Simulation summary

α-strontium orthophosphate(01-15) [R-3m], terminated by O over 2 O / r2SCAN / outward relaxation of surface O atoms relative to the slab center: 0.13 Å
Gd<sub>2</sub>Tl(0001) [P6<sub>3</sub>/mmc], terminated by GdTl over Gd and, on the other side, terminated by Gd over GdTl / r2SCAN / γ<sub>avg</sub>: 1.01 J/m² / tensile surface stress averaged over both faces and all in-plane directions: 0.9 N/m
Bi<sub>2</sub>MgO<sub>4</sub> [C2/m], nitrogen replacing oxygen (N<sub>O</sub>), site 4i at 0.17 0 0.81 / r2SCAN with HSE06 band edges / ZPL (e⁻ capture at q = 0): 2.06 eV / lattice relaxation energy for electron capture by the 0 charge state: 0.91 eV / mean energy of the phonons coupled to electron capture by a center of charge 0: 44 meV / lower-bound estimate of the Huang–Rhys parameter S for electron trapping in charge state 0: 20.8 / configuration-coordinate crossing-point barrier for electron capture by the 0 charge state: 0.37 eV / photoluminescence peak energy for radiative recombination of a conduction-band electron with the defect in charge state 0: 1.15 eV
Ru3ErBa4O12 [Cm, #8], (11-1) face, outermost layer BaO, subsurface BaO3, from the bulk band edges / r2SCAN (remark: 4f levels left out) / IP: 3.46 eV
Na<sub>3</sub>SbO<sub>3</sub> [I-43m], nitrogen replacing oxygen (N<sub>O</sub>) / r2SCAN with HSE06 band edges (remark: further charges may be stable) / ZPL (e⁻ capture at q = 0): 2.17 eV / lattice relaxation energy for electron capture by the 0 charge state: 0.55 eV / mean energy of the phonons coupled to electron capture by a center of charge 0: 49 meV / lower-bound estimate of the Huang–Rhys parameter S for electron trapping in charge state 0: 11.3 / configuration-coordinate crossing-point barrier for electron capture by the 0 charge state: 1.20 eV / photoluminescence peak energy for radiative recombination of a conduction-band electron with the defect in charge state 0: 1.62 eV
Na5Nd4Si4O16F [I-4], O vacancy, site 8g at 0.05 0.18 0.22 / r2SCAN with HSE06 band edges (remark: further charges may be stable) / emission bandwidth at 300 K for hole capture by a center of charge 0: 0.76 eV
Sc<sub>6</sub>As<sub>2</sub>S(001) [C2/m], terminated by Sc over S / r2SCAN / electron work function: 2.97 eV
NiGa2O4 [P4122], (001) surface, ending in half a plane of Ga over NiGaO4 / r2SCAN+U / outward relaxation of surface Ga atoms relative to the slab center: -0.84 Å
HgCdTe<sub>2</sub>(30-1) [Cm], terminated by HgCdTe<sub>2</sub> over HgCdTe<sub>2</sub>, from the bulk band edges / r2SCAN+rVV10 / electron affinity: 4.93 eV
(Ti<sub>x</sub>Al<sub>1−x</sub>)<sub>2</sub>O<sub>3</sub> (x = 0.75) [P-1], configurationally random alloy / r2SCAN+U / volume per atom: 10.2 Å3/atom
La<sub>3</sub>BeAlS<sub>7</sub> [P6<sub>3</sub>], beryllium-on-aluminum antisite (Be<sub>Al</sub>) / r2SCAN with HSE06 band edges / N<sub>unpaired</sub> (q = +1): 0.00 / N<sub>unpaired</sub> (q = 0): 1 / N<sub>unpaired</sub> (q = -1): 0.00
MgZnSe<sub>2</sub> [Pmn2<sub>1</sub>], zinc-site vacancy (V<sub>Zn</sub>) / r2SCAN+rVV10 with HSE06 band edges / (-/2-) charge transition level above the VBM: 1.57 eV / (-/2-) charge transition level below the CBM: 1.41 eV
monoclinic hafnia [P2<sub>1</sub>/c], tin replacing hafnium neighboring nitrogen replacing oxygen (Sn<sub>Hf</sub>–N<sub>O</sub>) / HSE06 (remark: the host may rearrange around N_O–Sn_Hf(+5)) / defect magnetic moment μ in the q = +5 state: 0 μ_B
Mg<sub>2</sub>CdZnSe<sub>4</sub> [I-42m], magnesium-site vacancy (V<sub>Mg</sub>) / r2SCAN+rVV10 with HSE06 band edges (remark: further charges may be stable) / ZPL (e⁻ capture at q = -1): 1.17 eV / lattice relaxation energy for electron capture by the -1 charge state: 0.50 eV / mean energy of the phonons coupled to electron capture by a center of charge -1: 21 meV / lower-bound estimate of the Huang–Rhys parameter S for electron trapping in charge state -1: 24.2 / configuration-coordinate crossing-point barrier for electron capture by the -1 charge state: 0.22 eV / photoluminescence peak energy for radiative recombination of a conduction-band electron with the defect in charge state -1: 0.67 eV
Ba<sub>x</sub>Ca<sub>1−x</sub>O (x = 0.108) [Fm-3m], configurationally random alloy / r2SCAN / mixing energy: 52.7 meV atom⁻¹ / Ω (regular solution model): 1.098 eV per shared site / mass per unit volume: 3.79 g/cm^3 / excess volume over the linear Vegard interpolation between end members: 0.8 %
zinc(II) selenide (ZnSe), P<sub>i</sub> migration, charge state +1 / r2SCAN (remark: this method missed its lab check) / 3D migration barrier: 0.73 eV
W<sub>2</sub>Ga<sub>5</sub>(100) [P4/mbm], terminated by half a layer of Ga over Ga and Ga and, on the other side, terminated by half a layer of Ga over W / r2SCAN / γ<sub>avg</sub>: 1.45 J/m² / tensile surface stress averaged over both faces and all in-plane directions: 2.7 N/m
Mn2BrCl3 [C2/m] / r2SCAN+U+rVV10 / E<sub>f</sub>: -1.54 eV atom⁻¹
HfSiO4 [I41/amd], F on O's site next to Ti on Hf's site / HSE06 (remark: some electrons of F_O–Ti_Hf(-4) may be the host's own) / defect magnetic moment μ in the q = -4 state: 1 μ_B
CrNbS<sub>5</sub>(100) [P2<sub>1</sub>/m], terminated by S over S and S / r2SCAN+rVV10 / outward relaxation of surface S atoms relative to the slab center: -0.02 Å
Cr<sub>x</sub>Zr<sub>1−x</sub>N (x = 0.75) [Fm-3m], configurationally random alloy / r2SCAN / E<sub>f</sub>: -1.04 eV atom⁻¹
m-zirconium dioxide, interstitial fluorine neighboring gallium replacing zirconium (F<sub>i</sub>–Ga<sub>Zr</sub>) / HSE06 (remark: Ga_Zr–F_i(+1) can rearrange into a lower defect; a lower state of Ga_Zr–F_i(+1) may be missing) / (+/0) charge transition level above the VBM: 0.58 eV / (+/0) charge transition level below the CBM: 4.63 eV
Y<sub>2</sub>Cu<sub>2</sub>O<sub>5</sub>(100) [Pna2<sub>1</sub>], terminated by half a layer of O over Cu, Y, half a layer of O and O, from the bulk band edges / r2SCAN / electron affinity: 4.20 eV
CaIrSn2 [Cmcm], (001) surface, ending in Sn over CaIr / r2SCAN / isotropic surface stress f (tensile positive): 0.5 N/m